DFT results

compound & space group & functional & interband ε2 at 3 eV & interband ε2 at 5 eV \\
\hline
Ca₃Al₁₁ & Immm, #71 & r²SCAN & 18 & 3.8 \\